First-principles data

Q: What does rev-vdW-DF2//r2SCAN+rVV10 give for rearranged OH-terminated amorphous SiO2 with 1.4 OH/nm² replaced by F (cell area 1.45 nm²) (remark: one patch of a glass that a learned potential made)?
A: The modification-induced vacuum level shift, measured against the potential deep inside the slab is 0.38 eV.

Q: What does HSE06//r2SCAN+rVV10 give for bare amorphous HfO2 (remark: one small patch, and a learned potential made the glass; a thin slab's edges, which may be those of its other face)?
A: The valence band maximum relative to vacuum is -7.76 eV and the EC relative to E_vac is -2.43 eV.

Task: estimate the r2SCAN+rVV10//rev-vdW-DF2 result for CH3NH on Co/Si-terminated CoSi2(110) (remark: the same calculation in rev-vdW-DF2 missed its lab check).
Answer: formation energy E_f with respect to gaseous CH4, NH3 and H2 -0.28 eV

Q: What does ωB97M-V//PBE0-D3(BJ) give for the gas-phase reaction Ru(dmbd)(CO)3 → Ru(dmbd)(CO)2 + CO (dmbd: 2,3-dimethylbutadiene) (remark: this method missed its lab check)?
A: The BDE at 298 K is 163.2 kJ mol⁻¹, the reaction Gibbs free energy at 298 K and 1 bar is 114 kJ mol⁻¹, the reaction Gibbs free energy at 500 K and 1 bar is 79 kJ mol⁻¹ and the reaction Gibbs free energy at 700 K and 1 bar is 45 kJ mol⁻¹.

Task: estimate the RPBE//rev-vdW-DF2 result for flake-C13 adsorbed on Mo(110) (flake-C13: three fused rings of six bare carbon atoms, around one that they share) (remark: the same calculation in rev-vdW-DF2 missed its lab check).
Answer: formation energy w.r.t. CH4(g) + H2(g) 21.14 eV

Task: estimate the r2SCAN molecular dynamics result for one impact of a neutral 8 eV He atom on bare W(100) (incident along the normal, on a line that passes 1.45 Å from W at the top and 1.70 Å from W at the top, slab at 0 K, depths below the host's highest atom, negative above it) (remark: one trajectory, not a mean).
Answer: increase in potential energy at t = 99.8 fs 0.42 eV

Q: What does r2SCAN+rVV10 give for fluorinated bixbyite In2O3(111) (3.4 bridging F/nm²) after adsorption of 2.3 HF/nm² (cell area 1.78 nm²) (remark: a rebuilt layer, which a real surface needn't reach; from a provisional projection)?
A: The bond-averaged F-In ICOHP for added F atoms with In coordination number 1 is -4.89 eV and the ICOBI-derived mean bond order of F–In bonds formed by added F having 1 In in the first coordination shell is 0.49.

Q: What does r2SCAN+rVV10 give for lanthanum- and titanium-doped Pca2_1 Hf0.5Zr0.5O2 with the two dopants on 12.5% and 6.25% of the cation sites respectively and 3.12% of the O sites vacant for charge compensation (zero external stress, one special quasi-random Hf13Zr13La4Ti2O62 cell, domain-wall-free switching with interchange of the spacer and polar layers) (remark: this method missed its lab check; includes an atom's hop to another site; real films switch at far lower fields)?
A: The intrinsic coercive field from max. dE/dP along the path, forward switching is 11.0 MV/cm and the intrinsic Ec from the steepest slope of the path (backward) is 3.0 MV/cm.